Calculated properties

When a self-localized electron in Sb2Te2S (R-3m) is calculated with r2SCAN+rVV10 (remark: no self-trapped carrier was found), the trapping energy is 0.00 eV.
We ran r2SCAN meta-GGA on a self-trapped hole in BaSnSi3O9 (P-6c2) and found that its trapping energy is 0.74 eV, its level above valence band is 2.05 eV, its distortion energy is 1.31 eV and its hopping barrier is 0.17 eV.